First-principles data

Q: What does RS-DDH give for InAl3P4 (space group Amm2, no. 38)?
A: The theoretical smallest direct gap is 2.154 eV.

Q: What does BEEF-vdW give for MgHg3Se4 (space group Pc, no. 7) (+2% uniaxial strain along [001])?
A: The V/N is 30.8 Å³ per atom.

Q: What does DFT-r2SCAN give for IrGa4Al (space group I4/mcm, no. 140) (-3.6% biaxial strain in the (001) plane)?
A: The unit-cell parameter a is 6.205 Å, the c is 9.890 Å, the crystal density is 8.689 g cm⁻³, the average nearest-neighbour interatomic distance is 2.554 Å, the shortest center-to-vertex distance in the Ir coordination polyhedron is 2.472 Å and the maximum first-shell bond length around iridium is 2.612 Å.

Q: What does r²SCAN+D3(BJ) give for C7H8O2Te (space group P-1, no. 2)?
A: The maximum first-shell bond length around oxygen is 1.430 Å.